compound, symmetry, theory, remark, result
Rb2AsBr5, "I4mm, #107", BLYP, -, reciprocal of the direction-averaged inverse hole effective mass 3.219 m₀; Voigt–Reuss–Hill shear modulus 3.54 GPa; polycrystalline Young's modulus (Hill) 9.05 GPa; elastic tensor component C11 12.22 GPa; elastic tensor component C12 4.16 GPa; elastic tensor component C13 4.39 GPa
Zn2Mg4S4TeSe, "Cm, #8", HSE06 hybrid DFT, -, reciprocal of the direction-averaged inverse hole effective mass 0.675 m₀; Voigt–Reuss–Hill shear modulus 21.80 GPa; polycrystalline Young's modulus (Hill) 58.02 GPa; highest Γ-point phonon frequency of the simulation cell 349.2 cm⁻¹; mixing energy relative to Mg2ZnS2Se and Mg2ZnS2Te in the Cmc21 structure 4.317 meV atom⁻¹; Hill-averaged Poisson ratio 0.331
Zn3TeS2, "I2_12_12_1, #24", DFT (PBEsol), -, reciprocal of the direction-averaged inverse hole effective mass 0.512 m₀; Voigt–Reuss–Hill shear modulus 33.92 GPa; polycrystalline Young's modulus (Hill) 88.11 GPa; Hill-averaged Poisson ratio 0.299; longitudinal sound speed in the polycrystalline material 4.657 km s⁻¹
HgSnS2, "P3m1, #156", DFT (PBEsol), doubtful: it relaxed to a cell whose proportions differ from the given one's by over 8%, reciprocal of the direction-averaged inverse hole effective mass 0.453 m₀; elastic tensor component C11 78.05 GPa; elastic tensor component C12 23.02 GPa; elastic tensor component C13 4.49 GPa; elastic tensor component C33 14.30 GPa
ordered Mg0.125Zn0.875S, "P3m1, #156", r2SCAN+D4, -, reciprocal of the direction-averaged inverse hole effective mass 0.479 m₀
NbAlO4, "Cmmm, #65", r2SCAN+D3(BJ), -, reciprocal of the direction-averaged inverse hole effective mass 1.633 m₀
SnTiO3, P21/m, MVS, doubtful, reciprocal of the direction-averaged inverse hole effective mass 1.119 m₀
Cu2Ba2STe2, "C2/m, #12", DFT (PBEsol), -, reciprocal of the direction-averaged inverse hole effective mass 0.516 m₀; Voigt–Reuss–Hill shear modulus 22.31 GPa; polycrystalline Young's modulus (Hill) 57.56 GPa; highest Γ-point phonon frequency of the simulation cell 268.4 cm⁻¹; Hill-averaged Poisson ratio 0.290; longitudinal sound speed in the polycrystalline material 3.493 km s⁻¹
Bi2Sr2Ba2O, "I4/mmm, #139", DFT-LDA, -, reciprocal of the direction-averaged inverse hole effective mass 0.179 m₀
Zn3Pb2S2Se3, "R3m, #160", DFT (PBEsol), -, reciprocal of the direction-averaged inverse hole effective mass 0.392 m₀
ZrHf2S3Se3, P3m1, EV93, -, reciprocal of the direction-averaged inverse hole effective mass 0.345 m₀
Na2AsPS4, "P1, #1", DFT (PBEsol), doubtful, reciprocal of the direction-averaged inverse hole effective mass 0.973 m₀
Ga5P2AsSb2, "I-4m2, #119", r2SCAN+SOC, -, reciprocal of the direction-averaged inverse hole effective mass 0.110 m₀
Nb2SrCa3O9, "P-3m1, #164", DFT (PBEsol), doubtful, reciprocal of the direction-averaged inverse hole effective mass 1.844 m₀
CdCuI3, "C2/m, #12", vdW-DF2, doubtful, reciprocal of the direction-averaged inverse hole effective mass 1.422 m₀
Zr2N2O, "I4/mmm, #139", OFR2, doubtful, reciprocal of the direction-averaged inverse hole effective mass 0.761 m₀
PbOsTaLi, "F-43m, #216", r2SCAN meta-GGA, -, reciprocal of the direction-averaged inverse hole effective mass 0.476 m₀
Rb2TlPO4, Imm2, DFT (PBEsol), doubtful, reciprocal of the direction-averaged inverse hole effective mass 1.596 m₀
BaCa8P6, R-3, r2SCAN meta-GGA, -, reciprocal of the direction-averaged inverse hole effective mass 0.768 m₀; Voigt–Reuss–Hill shear modulus 22.73 GPa; polycrystalline Young's modulus (Hill) 58.00 GPa; elastic tensor component C11 80.18 GPa; elastic tensor component C12 37.60 GPa; elastic tensor component C13 30.55 GPa
Mg2Ba4Sb3As, "Cm, #8", LAK, -, reciprocal of the direction-averaged inverse hole effective mass 0.438 m₀
ScCsS2, "R-3m, #166", LAK, -, reciprocal of the direction-averaged inverse hole effective mass 0.582 m₀
In4C2SSe, "I-4, #82", DFT (PBEsol), -, reciprocal of the direction-averaged inverse hole effective mass 0.128 m₀; Voigt–Reuss–Hill shear modulus 36.33 GPa; polycrystalline Young's modulus (Hill) 95.08 GPa; elastic tensor component C11 116.6 GPa; elastic tensor component C12 66.12 GPa
GaNbO4, I41md, r2SCAN+rVV10, -, reciprocal of the direction-averaged inverse hole effective mass 1.843 m₀
YLiSSe, Cmm2, DFT (PBEsol), -, reciprocal of the direction-averaged inverse hole effective mass 0.418 m₀